Simulation summary

At the PBE level, W2MoN3 (space group R3) (+0.8% biaxial strain in the (0001) plane) shows a theoretical energy gap of 0.00 eV.
At the r2SCAN level, tetragonal SrAl2ZrO6 (space group P4/mmm) (at p = 4 GPa) shows an electron band mass of 0.64 m_0.
According to HSE06, SrFeCO2 (space group P4/mmm) (spins alternating (110) planes) has a largest single-site spin moment (m_max) of 3.194 μB.
At the rigid-ion Morse (force field) level, rhombohedral Mg2ZrGeO6 (space group R3) shows a Voigt–Reuss–Hill shear modulus of 76.68 GPa, a Hill-averaged Young's modulus of 198.8 GPa, a stiffness matrix element C11 of 329.1 GPa, a stiffness matrix element C12 of 135.6 GPa, a stiffness matrix element C13 of 85.33 GPa and a stiffness matrix element C33 of 232.2 GPa.
At the PBE level, trigonal ZrMoN2 (space group P-3m1) (biaxially strained by +3% in the (11-20) plane, cell otherwise fixed) shows a DOS near EF (about ±0.2 eV) of 0.341 states/eV per atom, a strain energy of 40.90 meV atom⁻¹ and a mean biaxial stress (tension positive) of 18.92 GPa.
According to PBE, rhombohedral ordered Ta0.4Nb0.6P (space group R-3m) has a ρ of 8.124 g/cm³, a ⟨dNN⟩ of 2.523 Å, a lattice parameter along the a axis of 3.584 Å, a length of lattice vector c of 43.86 Å and a mean bond length between the P site and its 6 nearest neighbours of 2.533 Å.
At the PET-OMat-S (machine-learned potential) level, tetragonal YSc2AlN4 (space group I-4m2) (under biaxial strain of +0.75% in the (001) plane) shows a strain energy of 1.490 meV atom⁻¹ and a mean biaxial stress (tension positive) of 2.648 GPa.
According to PBE+D3(BJ), trigonal ordered ReSe1.5Te0.5 (space group P3m1) (keeping the W2Se3Te lattice) has a DOS near EF (about ±0.4 eV) of 0.826 states/eV per atom, a spin polarization near EF of 4.16 % and a largest single-site spin moment (m_max) of 0.239 μB.
According to PBE, CdHgAsCl (space group P3m1) (at 1 GPa) has a DOS near EF (about ±0.2 eV) of 0.165 states/eV per atom.
According to PBE+U, monoclinic TaVSe5 (space group C2/m) has a theoretical energy gap of 0.00 eV.
According to PW91, monoclinic BaCaTi2O6 (space group Pm) (at p = 4 GPa) has an electron band mass of 0.67 m_0.
At the PBE level, hexagonal Co3Al9Si (space group P6_3/mmc) shows a largest single-site spin moment (m_max) of 0.000 μB.
According to PET-OMAD-S (machine-learned potential), trigonal ordered W0.25Mo0.75N (space group P-3m1) has a stiffness matrix element C44 of 210.2 GPa.
At the PET-MAD-S 1.6 (machine-learned potential) level, trigonal BaZnSe2 (space group P3m1) (at p = 2 GPa) shows an average volume per atom of 31.5 Å³ per atom.
At the PBEsol level, monoclinic ordered Ta0.25Nb0.75P (space group C2) (under biaxial strain of +1.5% in the (001) plane) shows a strain energy of 9.619 meV atom⁻¹ and a mean biaxial stress (tension positive) of 6.463 GPa.
At the PBEsol level, BaMg2P2 (space group P-3m1) (+2.25% biaxial strain in the (0001) plane) shows a static k value of 16.1.
At the PBEsol level, orthorhombic CaPb2Zr3O9 (space group Amm2) (-1% axial strain in the [010] direction) shows an average volume per atom of 14.3 Å³ per atom.
According to PBE, rhombohedral InGa2AlO6 (space group R3) (under biaxial strain of +0.5% in the (0001) plane) has an out-of-plane strain ε⊥ for the (0001) orientation of -0.355 %.
At the PBE level, trigonal B8P3As2Sb3 (space group P3m1) shows a theoretical energy gap of 0.00 eV.
At the PBEsol level, orthorhombic W2O3Se3 (space group Cmm2) (keeping the W2O3S3 lattice) shows a theoretical energy gap of 0.00 eV.
According to PBEsol0, a nanosheet of tin disulfide has an electron affinity of 4.66 eV.
At the vdW-DF-cx level, Pb4As2S5Te2 (space group R-3m) shows a theoretical energy gap of 0.28 eV.
At the PET-OMAD-S (machine-learned potential) level, In2PAs (space group P3m1) shows a lowest ω_opt(Γ) (< 0 if imaginary) of 46.65 cm⁻¹.
At the SevenNet-0 (machine-learned potential) level, ReO3-type tungsten trioxide (biaxially strained by +1.5% in the (110) plane, cell otherwise fixed) (remark: without LO-TO splitting) shows an ω_max(Γ) of 560 cm⁻¹.